{"formula": "monoclinic Cu1 La2 Zn2", "sg": "C2/m", "xc": "r²SCAN", "stiffness matrix element C46 [GPa]": 2.7}
{"formula": "trigonal Ba1 Br6 Cd1 Pb1", "sg": "P-31c", "xc": "r2SCAN+rVV10", "Ba 5p orbital occupancy per atom": 6.0, "normalized first moment of the occupied Ba 5p projected density of states about the VBM [eV]": -11.60, "Pb 6s orbital occupancy per atom": 2.0, "normalized first moment of the occupied Pb 6s projected density of states about the VBM [eV]": -6.04, "Pb 6p orbital occupancy per atom": 1.4, "Cd 4d orbital occupancy per atom": 10}
{"formula": "tetragonal Au1 Pt2 Zr2", "sg": "P4/mbm", "xc": "r²SCAN", "⟨q_Bader⟩(Zr) [e]": 1.85, "⟨q_Bader⟩(Pt) [e]": -1.49, "⟨q_Bader⟩(Au) [e]": -0.74}
{"formula": "tetragonal Ag8 Zn1", "sg": "I4/mmm", "xc": "r²SCAN", "CIELAB lightness L*": 98, "a* value": -1, "CIELAB b* (+ yellow, − blue)": 4, "CIELAB chroma": 4}
{"formula": "monoclinic ordered La3PTe0.5Se1.5", "sg": "C2/m", "xc": "r2SCAN+rVV10", "shear modulus [GPa]": 39.5, "Young's modulus E [GPa]": 100, "ν": 0.27, "crystal density [g/cc]": 6.04, "inverse volume compressibility [GPa]": 72.2, "universal elastic anisotropy index": 1.8}
{"formula": "monoclinic Al2 Ba1 Ge1 O6", "sg": "C2/c", "xc": "r²SCAN", "stiffness matrix element C44 [GPa]": 36.5, "stiffness matrix element C55 [GPa]": 42.1, "stiffness matrix element C66 [GPa]": 45.2, "stiffness matrix element C15 [GPa]": 9.6, "stiffness matrix element C25 [GPa]": 3.1, "stiffness matrix element C35 [GPa]": 4.4}
{"formula": "Ta3NbS6", "sg": "P6322", "xc": "r²SCAN", "shear modulus [GPa]": 77.0, "Young's modulus E [GPa]": 187, "ν": 0.21, "crystal density [g/cc]": 7.47, "inverse volume compressibility [GPa]": 109, "universal elastic anisotropy index": 0.03}
{"formula": "Sc2OI3", "sg": "C2/m", "xc": "r2SCAN+rVV10", "formation enthalpy [eV per atom]": -2.1}
{"formula": "BaMo2O5(SeO3)2", "sg": "Cmc21", "xc": "r2SCAN shifted to the HSE06 gap", "n(0)": 1.99, "electronic contribution to the dielectric constant": 3.97, "real refractive index (589 nm)": 2.05, "long-wavelength birefringence": 0.037, "birefringence Δn at 589 nm": 0.042, "V-number": 23}
{"formula": "trigonal Co2 Ga1 Ge2", "sg": "P-3m1", "xc": "r²SCAN", "minimum Co–Ge interatomic distance [Å]": 2.36, "minimum Co–Ga interatomic distance [Å]": 2.45}
{"formula": "trigonal Bi1 O6 Ru1 Ti1", "sg": "P312", "xc": "r²SCAN", "Ru 4d orbital occupancy per atom": 5.5, "normalized first moment of the occupied Ru 4d projected density of states about the VBM [eV]": -4.61, "O 2p orbital occupancy per atom": 4.9, "normalized first moment of the occupied O 2p projected density of states about the VBM [eV]": -3.58}
{"formula": "cubic Cu1 Fe5 O8", "sg": "F-43m", "xc": "r2SCAN+U shifted to the HSE06 gap", "589 nm absorption coefficient due to k-conserving transitions [per μm]": 17, "maximum theoretical PV efficiency for a 0.5-micrometer-thick absorber (direct absorption only) [%]": 22.7}